Computed values

compound; system; method; remark; trap energy E_T − E_V for the +2/+1 transition, with respect to the a-InGaZnO4 valence band [eV]
missing O atom near the interface of amorphous SiO2 with amorphous InGaZnO4, atomistic model 2; distance from interface 1 into the amorphous InGaZnO4: 3.2 Å; TASK; "one site in one model; one charge is only metastable; the glass itself may hold the carrier; the defect moves or rebonds away from this site; a lower state of another sort isn't counted; an unsure charge correction; a lower structure may be missing; the same calculation in HSE06 missed its lab check"; 3.06